formula; symmetry; case; method; result
Cs₃PaO₄; Pmm2; -; r2SCAN; heat of formation -2.54 eV atom⁻¹
Rb₂TeSe₄; C2/m; start: r²SCAN; GW (G₀W₀@r2SCAN); theoretical band-gap energy 1.98 eV
Co₂SeCl₂; I4̄m2; -; r2SCAN; "largest site-resolved magnetic moment 2.35 μ_B; μ0M 0.00 T; energetic preference for ferromagnetism over the lowest-lying alternative ordering -111 meV per magnetic atom"
Ca2CrSbO6; P-31c; double counting: following, kelvin: 600; PBEsol+DMFT at 600 K, paramagnetic; "paramagnetic DFT+DMFT gap 2.9 eV; largest screened local moment along one axis from paramagnetic DMFT 2.9 μ_B; max. local √⟨m_z²⟩ (DMFT) 3.06 μ_B"
sodium sulfhydrate; R3m; -; r2SCAN; net magnetic moment μ 0.00 μB/atom
Y₆Ni₂Zn; Immm; non-spin-polarized; r2SCAN+rVV10; "density 5.42 g cm⁻³; crystal binding energy relative to isolated atoms 4.43 eV atom⁻¹; density of states at the Fermi level 0.858 per eV per atom"
Ce₈Re₁₃B₁₂; R3̄m; -; r2SCAN; heat of formation -0.42 eV atom⁻¹
EuIrP; P2₁3; -; r2SCAN; atomic volume 20.4 Å^3/atom